DFT results

crystal	symmetry	theory	result
Tl3CaNi2F9	P-3m1	r2SCAN+U	Neel temperature 35 K; mean field temperature 100 K; Curie Weiss temperature -104 K; magnon bandwidth 26 meV; fastest magnon speed 9.4 km/s
Ca2Cu6As5 (calcium copper arsenide)	I4/mmm, tetragonal	r²SCAN	mean Bader basin volume (Ca) 13.8 Å³; mean Bader basin volume (Cu) 13.8 Å³; mean Bader basin volume (As) 22.3 Å³
LaPdAu	P-62m	r²SCAN	mean Bader charge (La) 1.59 e; mean Bader charge (Pd) -0.73 e; mean Bader charge (Au) -0.86 e
BiScNbO6 (bismuth scandium niobium oxide)	P42nm, tetragonal	r²SCAN	reflectance (450 nm) 18 %; reflectance (550 nm) 20 %; reflectance (633 nm) 23 %; reflectance (650 nm) 22 %
Ca-Cu-Al compound Ca3CuAl4	Pmmn, orthorhombic	r²SCAN	states at the Fermi level 0.46 per eV per atom
Hf2SnSb3	P-4m2	r²SCAN	interband ε2 (3 eV) 20; interband ε2 (5 eV) 13
Ba2ScTaS6 (barium scandium tantalum sulfide)	P21/c, monoclinic	r²SCAN	elastic constant (C11) 112 GPa; elastic constant (C12) 59.4 GPa; elastic constant (C13) 60.1 GPa; elastic constant (C22) 114 GPa; elastic constant (C23) 43.7 GPa; elastic constant (C33) 131 GPa
Ba2YFeO6	Fm-3m	r2SCAN+U	mean spins with what they induce (Fe) 3 μB
Na3In2CrO6 (sodium indium chromium oxide)	C2/m, monoclinic	r2SCAN+U	electron effective mass 0.38 electron masses
Pd12Ag3Ge	P4/mmm	r²SCAN	plasma frequency 4.62 eV; rms Fermi velocity 3.49 ×10⁵ m/s; resistivity times mean free path 9.87 ×10⁻¹⁶ Ω m²; lowest plasma frequency 4.59 eV; highest plasma frequency 4.64 eV; resistivity times mean free path along best axis 9.68 ×10⁻¹⁶ Ω m²
Sc2FeGe2 (scandium iron germanide)	Pbam, orthorhombic	r²SCAN	plasma frequency 2.49 eV; rms Fermi velocity 3.07 ×10⁵ m/s; resistivity times mean free path 25.8 ×10⁻¹⁶ Ω m²; lowest plasma frequency 2.35 eV; highest plasma frequency 2.58 eV; resistivity times mean free path along best axis 24.5 ×10⁻¹⁶ Ω m²
Ti-Rh-Pt compound Ti11Rh9Pt4	Cmmm, orthorhombic	r²SCAN	volume 15.0 Å³ per atom